| Compound | Space group | Functional | Result |
|---|---|---|---|
| H3 Na1 | C2/m | r2SCAN+rVV10 | hole mass (at 4° from a) 1.0 m_e; hole mass (along b) 1.1 m_e; hole mass (at 4° from the normal to the ab plane) 31 m_e |
| In1 O6 Te1 Y1 | P-31c | DFT (r2SCAN) | hole mass (in the ab plane) 9.9 m_e; hole mass (along c) 5.3 m_e |